compound & case & theory & remark & result \\
\hline
F on O's site in amorphous InGaZnO4 (cooled at 3 K/ps) & at an O site originally bonded to Ga at 1.82 Å, Zn at 1.91 Å, In at 2.07 Å, Fermi level at the conduction band minimum, against ½F2 and ½O2 & HSE06 (relaxed in HSE06) & a learned potential made the glass; not checked against measurements; one site in one model & charged-state formation energy (q = +1) -0.12 eV \\
SiN on Al-terminated θ-CuAl2(001) & - & rev-vdW-DF2 & this method missed its lab check & formation energy w.r.t. NH3(g) + SiH4(g) + H2(g) -0.25 eV \\
BHI adsorbed on the Cu(111) surface & - & RPBE//rev-vdW-DF2 & the same calculation in rev-vdW-DF2 missed its lab check; some starts fell apart, so it may be short-lived & formation energy w.r.t. BH3(g) + HI(g) + H2(g) -0.84 eV \\
near-interface V_N in a SiO2/Si3N4 stack & 6.2 Å into a-Si3N4 from interface 2, 3 Si neighbors (E_F = E_VBM of a-Si3N4, μ set by N2 molecules) & HISS & one site in one model; a nearby site is lower; a lower state of another sort isn't counted; not checked against measurements & ΔH_f (q = +1) 2.14 eV \\